ordered CdS0.5Te0.5 in R3m, ordering with R3m symmetry, 12% of pairs unlike by SevenNet-l3i5 (machine-learned potential) => total energy minus that of the R3m configuration in which 25% of pairs are unlike -0.640 meV per atom